low-density amorphous structure of InGaZnO₄ at 4.75 grams per cubic centimetre, O atom (bonded to 1 In, 1 Ga and 1 Zn at 1.77 to 2.14 Å), pristine structure from quench run 3 by LAK on r2SCAN geometries (remark: such values missed their lab check; a learned potential made the glass) => C_Q(¹⁷O) 3.70 MHz